Calculated properties

| formula | symmetry | case | functional | remark | result |
|---|---|---|---|---|---|
| hexagonal molybdenum monophosphide | No. 187 | H diffusing interstitially, at the highest saddle for diffusion along [001], H next to 2 P and 2 Mo | r²SCAN | rough, from a coarse k-mesh | relaxation volume 2.5 Å³ |
| β-carborundum | - | nearest-neighbor B_Si–B_Si pair, in its lowest form at each charge | r²SCAN | not checked against measurements | defect relaxation volume in charge state -1 at E_F = E_VBM -10.3 Å³; Ω_rel for q = -1 with E_F at the conduction-band minimum -9.8 Å³; biaxial strain coefficient of the defect formation energy ((001) plane, tensile positive), lowest value over all orientations, charge state -1, Fermi energy at the valence-band edge 181 meV/%; (dE_f/dε_∥)_max over orientations, (001) biaxial strain, tension positive, q = -1, E_F = E_VBM 204 meV/%; lowest slope of formation energy vs. tensile strain among defect orientations, uniaxial stress along [110], charge -1, Fermi level at the valence band maximum 69 meV/%; strain coefficient of the formation energy (tension positive) for uniaxial loading along [110] with free lateral relaxation, most positive over orientations, charge -1, Fermi level at E_V 134 meV/% |
| m-hafnium dioxide | - | nearest-neighbor Oᵢ–Ti_Hf pair, in its lowest form at each charge | DD-r²SCAN | not checked against measurements | defect relaxation volume in charge state +1 at E_F = E_VBM 2.4 Å³; Ω_rel for q = +1 with E_F at the conduction-band minimum 3.6 Å³ |
| wurtzite aluminium nitride | No. 186 | Hg_Al, in its lowest form at each charge | HSE06 | not checked against measurements | defect relaxation volume in charge state -1 at E_F = E_VBM 11.6 Å³; Ω_rel for q = -1 with E_F at the conduction-band minimum 4.6 Å³; gradient of formation energy against tensile biaxial strain, (001) plane, charge -1, p-type limit (E_F at VBM) -305 meV/%; ∂E_form/∂ε for [100] uniaxial loading with free lateral relaxation, tensile strain positive, charge -1, Fermi energy at the VBM -108 meV/% |
| fluorite-type CoSi2 | Fm-3m | vanadium (V, which isn't a vacancy) on Co's site | RPBE | not checked against measurements | relaxation volume 7.5 Å³; min. slope of formation energy vs. (001) in-plane biaxial tensile strain across orientational variants of the defect -242 meV/%; maximum dE_f/dε over defect orientations for biaxial tensile strain in the (001) plane 30 meV/%; strain sensitivity of the defect formation energy under [100] uniaxial tensile stress, signed minimum over orientations -74 meV/%; highest slope of formation energy vs. tensile strain among defect orientations, uniaxial stress along [100] 93 meV/% |
| monoclinic hafnium zirconate | No. 7 | nearest-neighbor Oᵢ–Hᵢ pair, an ordered alloy, in its lowest form at each charge | HSE06 | not checked against measurements | defect relaxation volume in charge state -3 at E_F = E_VBM 11.1 Å³; Ω_rel for q = -3 with E_F at the conduction-band minimum 5.8 Å³; gradient of formation energy against tensile biaxial strain, (001) plane, charge -3, p-type limit (E_F at VBM) -84 meV/%; ∂E_form/∂ε for [100] uniaxial loading with free lateral relaxation, tensile strain positive, charge -3, Fermi energy at the VBM 66 meV/% |
| quartz (silicon(IV) oxide) | No. 154 | Agᵢ, in its lowest form at each charge | HSE06 | not checked against measurements | defect relaxation volume in charge state +1 at E_F = E_VBM 20.1 Å³; Ω_rel for q = +1 with E_F at the conduction-band minimum 36.9 Å³; gradient of formation energy against tensile biaxial strain, (001) plane, charge +1, p-type limit (E_F at VBM) -91 meV/%; lowest slope of formation energy vs. tensile strain among defect orientations, uniaxial stress along [100], charge +1, Fermi level at the valence band maximum -60 meV/%; strain coefficient of the formation energy (tension positive) for uniaxial loading along [100] with free lateral relaxation, most positive over orientations, charge +1, Fermi level at E_V -14 meV/% |
| diamond-cubic germanium | No. 227 | nearest-neighbor Hᵢ–N_Ge pair, in its lowest form at each charge | DD-r²SCAN | - | defect relaxation volume in charge state -1 at E_F = E_VBM -5.2 Å³; Ω_rel for q = -1 with E_F at the conduction-band minimum -13.0 Å³ |
| ε-cobalt monosilicide | - | S_Si | RPBE | not checked against measurements | relaxation volume 1.0 Å³; dE_f/dε for biaxial strain in the (001) plane, tension positive -16 meV/%; strain derivative of the defect formation energy under uniaxial tension along [100] -6 meV/% |
| anatase titanium(IV) oxide | No. 141 | Fᵢ, in the lowest form on its migration path | r²SCAN | a rival form or path lies close; not checked against measurements | defect relaxation volume in charge state +1 at E_F = E_VBM 5.2 Å³; Ω_rel for q = +1 with E_F at the conduction-band minimum 4.6 Å³ |
| monoclinic indium gallium zinc oxide | No. 10 | nearest-neighbor V_Zn–Hf_In pair, with its cations ordered, in its lowest form at each charge | r²SCAN | not checked against measurements | defect relaxation volume in charge state -1 at E_F = E_VBM -3.4 Å³; Ω_rel for q = -1 with E_F at the conduction-band minimum -6.6 Å³; gradient of formation energy against tensile biaxial strain, (001) plane, charge -1, p-type limit (E_F at VBM) -79 meV/%; ∂E_form/∂ε for [100] uniaxial loading with free lateral relaxation, tensile strain positive, charge -1, Fermi energy at the VBM -41 meV/% |
| α-Al2O3 | R-3c | interstitial C, in the lowest form on its migration path | PBEsol | not checked against measurements | defect relaxation volume in charge state -2 at E_F = E_VBM 15.1 Å³; Ω_rel for q = -2 with E_F at the conduction-band minimum -1.3 Å³ |
| c-indium sesquioxide | - | nearest-neighbor Hᵢ–N_O pair, in its lowest form at each charge | r²SCAN | the pair may not be bound; not checked against measurements | defect relaxation volume in charge state +3 at E_F = E_VBM 13.4 Å³; Ω_rel for q = +3 with E_F at the conduction-band minimum 29.6 Å³ |
| MnP-type nickel monosilicide | No. 62 | nearest-neighbor V_Ni–Cr_Ni pair, in the lowest form on its migration path | r²SCAN | a rival form or path lies close; not checked against measurements | relaxation volume 0.2 Å³ |
| Ta | Im-3m | Sn on Ta's site next to a vacancy of Ta, in the lowest form on its migration path | PBEsol | a rival form or path lies close; this method missed its lab check | relaxation volume -5.1 Å³ |
| hexagonal La2O3 | P-3m1 | Al on La's site next to F on O's site, in its lowest form at each charge | HSE06 | not checked against measurements | relaxation volume of the defect with charge 0 -0.7 Å³ |
| tetragonal lanthanum disilicide | No. 141 | Clᵢ | r²SCAN | - | ΔV_rel, 216-site supercell 28.1 Å³; minimum interatomic distance between the defect atom and Si 2.63 Å; QTAIM charge of the Cl defect atom -0.81 e |
| rocksalt titanium(III) nitride | No. 225 | nearest-neighbor V_Ti–Sn_Ti pair, in the lowest form on its migration path | RPBE | a rival form or path lies close; not checked against measurements | relaxation volume 4.1 Å³ |
| cubic zirconium trialuminide | No. 221 | Cl_Zr | r²SCAN | - | ΔV_rel, 216-site supercell 2.7 Å³; minimum interatomic distance between the defect atom and Al 2.84 Å; QTAIM charge of the Cl defect atom -1.09 e |
| face-centered cubic iridium | - | nearest-neighbor V_Ir–Ru_Ir pair, in the lowest form on its migration path | RPBE | a rival form or path lies close; the same calculation in PBEsol missed its lab check | relaxation volume -6.2 Å³ |
| zincblende boron nitride | - | Coᵢ, in the lowest form on its migration path | PBEsol | a rival form or path lies close; not checked against measurements | relaxation volume of the defect with charge 0 15.9 Å³ |
| zincblende SiGe | - | V_Si, an ordered alloy, in its lowest form at each charge | HSE06 | not checked against measurements | defect relaxation volume in charge state +1 at E_F = E_VBM -6.7 Å³; Ω_rel for q = +1 with E_F at the conduction-band minimum -9.5 Å³; biaxial strain coefficient of the defect formation energy ((001) plane, tensile positive), lowest value over all orientations, charge state +1, Fermi energy at the valence-band edge 14 meV/%; (dE_f/dε_∥)_max over orientations, (001) biaxial strain, tension positive, q = +1, E_F = E_VBM 62 meV/%; lowest slope of formation energy vs. tensile strain among defect orientations, uniaxial stress along [110], charge +1, Fermi level at the valence band maximum -24 meV/%; strain coefficient of the formation energy (tension positive) for uniaxial loading along [110] with free lateral relaxation, most positive over orientations, charge +1, Fermi level at E_V 38 meV/% |
| cubic OsAl | No. 221 | Al_Os | r²SCAN | - | ΔV_rel, 216-site supercell 2.8 Å³; minimum interatomic distance between the defect atom and Al 2.70 Å; QTAIM charge of the Al defect atom 1.03 e |
| rutile SnO2 | P42/mnm | N on O's site next to a vacancy of O, in the lowest form on its migration path | PBEsol | a rival form or path lies close; not checked against measurements | defect relaxation volume in charge state +1 at E_F = E_VBM 2.8 Å³; Ω_rel for q = +1 with E_F at the conduction-band minimum 11.4 Å³ |